amorphous SiO2 with 4.1 Si-CH3 per nm², etch step (*O)3Si(CH3) + HF(g) + H2O(g) → (*O)3SiF + CH4(g) + H2O(g) (HF replacing CH3, with H2O as the proton's relay), initial bond lengths at one Si site: Si–O 1.62, 1.64, 1.67 Å, Si–C 1.85 Å, cell area 1.45 nm²
functional: transition-state theory on HSE06-D3(BJ)//r²SCAN+rVV10
remark: r2SCAN+rVV10 missed its lab check on barriers; a lower path may exist; may include the release of crowding strain; one patch of a glass that a learned potential made; one site of one small amorphous model
lg(k/s⁻¹) at 25 °C, reactant already adsorbed: -28.4
lg(k/s⁻¹) at 250 °C, reactant already adsorbed: -11.6
lg(k/s⁻¹) at 600 °C, reactant already adsorbed: -2.6

hydroxylated α-Al2O3(0001) surface (15.3 bridging OH nm⁻²), reaction O-H* + O-WCl4* → (O)2WCl3* + HCl (later ligand exchange; following O-H* + WCl5 → O-WCl4* + HCl; the grafted W is bonded to one O of the surface), 1.37 nm² supercell
functional: transition-state theory on r²SCAN+rVV10
remark: this method missed its lab check on barriers
log10[k(100 °C)/s⁻¹]: 6.3
log10[k(200 °C)/s⁻¹]: 7.6
log10[k(300 °C)/s⁻¹]: 8.5
log10[k(400 °C)/s⁻¹]: 9.1

H-covered Si(001)-2×1, strained by +1.5% in its plane, reaction Ge2H6(g) + H* → GeH3* + GeH4(g) (exchange with a surface group; the molecule's Ge atom gives one of its own H atoms to the leaving group, and takes the surface's) at a surface Si atom, 2.44 nm² supercell
functional: transition-state theory on HSE06-D3(BJ)//r²SCAN+rVV10
remark: not checked against measurements
common logarithm of the rate constant in s⁻¹ for the adsorbed reactant to cross the barrier at 800 °C: 6.1
common logarithm of the rate constant in s⁻¹ for the adsorbed reactant to cross the barrier at 1000 °C: 7.3

otherwise bare Ge(001)-(2×1), reaction BCl2* → BCl* + Cl* (decomposition of an adsorbed fragment; the group's Cl moves to a surface Ge atom that is two bonds from its site, and its B atom bonds to a surface Ge atom that is two bonds from its site) at the two atoms of one dimer (Ge-BCl2 and Ge-Cl), 2.56 nm² supercell
functional: transition-state theory on r²SCAN+rVV10
remark: this method missed its lab check on barriers
log10[k(300 °C)/s⁻¹]: 2.1
log10[k(400 °C)/s⁻¹]: 3.7
log10[k(500 °C)/s⁻¹]: 4.9

otherwise bare Si(001)-(2×1), reaction Cl* + H* → HCl(g) (recombinative desorption) at facing atoms of two dimer rows (Si-Cl and Ge-H), 2.36 nm² supercell
functional: transition-state theory on RPBE//r²SCAN+rVV10
remark: r2SCAN+rVV10 missed its lab check on barriers; a state with two lone dangling bonds may have a lower, spin-polarized form; the products lie above the transition state
log10[k(400 °C)/s⁻¹]: 2.1
log10[k(600 °C)/s⁻¹]: 4.7
log10[k(800 °C)/s⁻¹]: 6.3
log10[k(1000 °C)/s⁻¹]: 7.5

Cl-covered Si(001)-2×1, strained by −1.5% in its plane, reaction Sn (second layer) + Si (top layer) → Sn (top layer) + Si (second layer) (direct exchange between the top two layers; the two bonded atoms swap places directly, with no adatom or vacancy to help), 2.29 nm² supercell
functional: transition-state theory on r²SCAN+rVV10
remark: not checked against measurements
log10[k(400 °C)/s⁻¹]: -6.5
log10[k(600 °C)/s⁻¹]: -1.7
log10[k(800 °C)/s⁻¹]: 1.3
log10[k(1000 °C)/s⁻¹]: 3.3

Nb(110) at a terrace loading of 0.8 F/nm², etch step *NbF3 + *F → NbF4(g) (the Nb is an adatom, and takes F from the terrace), 1.23 nm² supercell
functional: transition-state theory on rev-vdW-DF2//r²SCAN+rVV10
remark: not checked against measurements; a higher saddle may lie on the way; the products lie above the transition state
lg(k/s⁻¹) for passage over the barrier at 25 °C: 4.4
lg(k/s⁻¹) for passage over the barrier at 250 °C: 8.4
lg(k/s⁻¹) for passage over the barrier at 600 °C: 10.5

clean Si(001)-2x1 with its in-plane lattice constant changed by −3.0%, reaction P (adatom) + Si (top layer) → P (top layer) + Si (adatom) (an adatom's exchange into the top layer), 2.22 nm² supercell
functional: transition-state theory on r²SCAN+rVV10
remark: not checked against measurements
log10[k(400 °C)/s⁻¹]: 4.8
log10[k(600 °C)/s⁻¹]: 6.7
log10[k(800 °C)/s⁻¹]: 7.9
log10[k(1000 °C)/s⁻¹]: 8.8

H-covered Si(001)-2×1, with one C atom as the first atom's partner in its dimer, reaction H* + H* → H2(g) (recombinative desorption) at neighbouring atoms of two dimers in one row (Si-H and Si-H), 2.36 nm² supercell
functional: transition-state theory on HSE06-D3(BJ)//r²SCAN+rVV10
remark: r2SCAN+rVV10 missed its lab check on barriers
log10[k(400 °C)/s⁻¹]: -3.5
log10[k(600 °C)/s⁻¹]: 0.6
log10[k(800 °C)/s⁻¹]: 3.2
log10[k(1000 °C)/s⁻¹]: 5.0

clean (110) surface of RuO2, reaction HfCl4 → HfCl3* + Cl* (dissociative adsorption), 1.18 nm² supercell
functional: transition-state theory on r²SCAN+rVV10
remark: this method missed its lab check on barriers; a higher saddle may lie on the way; r2SCAN+rVV10's magnetism here may be an artefact
common logarithm of the rate constant in s⁻¹ for the adsorbed reactant to cross the barrier at 100 °C: 5.8
common logarithm of the rate constant in s⁻¹ for the adsorbed reactant to cross the barrier at 200 °C: 7.4
common logarithm of the rate constant in s⁻¹ for the adsorbed reactant to cross the barrier at 300 °C: 8.4
common logarithm of the rate constant in s⁻¹ for the adsorbed reactant to cross the barrier at 400 °C: 9.2

β-Si3N4(0001) terminated with 6.0 NH2 and 6.0 NH groups per nm², reaction N-Hf(NH2)(NEtMe)2* + NH3 → N-Hf(NH2)2(NEtMe)* + HNEtMe (co-reactant's ligand exchange; following N-H* + Hf(NEtMe)4 → N-Hf(NEtMe)3* + HNEtMe and then N-Hf(NEtMe)3* + NH3 → N-Hf(NH2)(NEtMe)2* + HNEtMe; the grafted Hf is bonded to one NH and one NH2 of the surface), 1.50 nm² supercell
functional: transition-state theory on ωB97M-V//r²SCAN+rVV10
remark: r2SCAN+rVV10 missed its lab check on barriers; the products lie above the transition state
common logarithm of the rate constant in s⁻¹ for the adsorbed reactant to cross the barrier at 300 °C: 4.6
common logarithm of the rate constant in s⁻¹ for the adsorbed reactant to cross the barrier at 400 °C: 5.8

hydroxylated monoclinic ZrO2(-111), with 4.5 bridging OH per nm², reaction O-Zr(NMe2)3* → O-Zr(NMe2)(NMeCH2)* + HNMe2 (hydrogen transfer between ligands; following O-H* + Zr(NMe2)4 → O-Zr(NMe2)3* + HNMe2; the grafted Zr is bonded to two O of the surface), 1.33 nm² cell
functional: transition-state theory on RPBE//r²SCAN+rVV10
remark: not checked against measurements; the products lie above the transition state
log10[k(100 °C)/s⁻¹]: -6.5
log10[k(200 °C)/s⁻¹]: -2.5
log10[k(300 °C)/s⁻¹]: 0.2
log10[k(400 °C)/s⁻¹]: 2.0

amorphous HfO2 with 6.7 F per nm², ligand transfer F* + Zn(C2H5)2 → C2H5* + ZnF(C2H5), which hands C2H5 to a top Hf atom (originally bonded to 5 F and 1 O), 1.19 nm² cell
functional: transition-state theory on HSE06-D3(BJ)//r²SCAN+rVV10
remark: r2SCAN+rVV10 missed its lab check on barriers; a higher saddle may lie on the way; one patch of a glass that a learned potential made; the barrier may be largely the molecule's release from another site; the products lie above the transition state; the surface is metastable, as it has a lower form
lg(k/s⁻¹) at 150 °C, reactant already adsorbed: -4.3
lg(k/s⁻¹) at 250 °C, reactant already adsorbed: -1.3
lg(k/s⁻¹) at 350 °C, reactant already adsorbed: 0.8

fluorinated β-Ga2O3(010) with 11.6 F/nm², ligand transfer F* + AlCl3 → Cl* + AlFCl2, which hands Cl to a top Ga atom (originally bonded to 3 F and 2 O), 1.37 nm² supercell
functional: transition-state theory on RPBE//r²SCAN+rVV10
remark: r2SCAN+rVV10 missed its lab check on barriers; a higher saddle may lie on the way; the products lie above the transition state; the surface is metastable, as it has a lower form
lg(k/s⁻¹) at 150 °C, reactant already adsorbed: 0.4
lg(k/s⁻¹) at 250 °C, reactant already adsorbed: 2.8
lg(k/s⁻¹) at 350 °C, reactant already adsorbed: 4.4